Computed values

Ba2Ag2HfSe5 [#12], positive charge carriers (holes)
functional: r²SCAN + spin-orbit coupling
remark: The undoped crystal's own electrons and holes change the coefficient by 10 μV/K or more up to 10¹⁸ per cm³ at 600 K and up to 10¹⁹ at 900 K, and the second set's often at heavier doping and lower temperature too. Those values, of which some even have their sign reversed, hang on the gap, and on giving electrons and holes the same relaxation time. r2SCAN usually makes a gap too narrow. HSE06 gives these bands a gap of 0.85 eV
thermopower S with 1e+18 carriers/cm³ at 300 K: 396 μV K⁻¹
thermopower S with 1e+19 carriers/cm³ at 300 K: 208 μV K⁻¹
thermopower S with 1e+20 carriers/cm³ at 300 K: 72 μV K⁻¹
thermopower S with 1e+21 carriers/cm³ at 300 K: 34 μV K⁻¹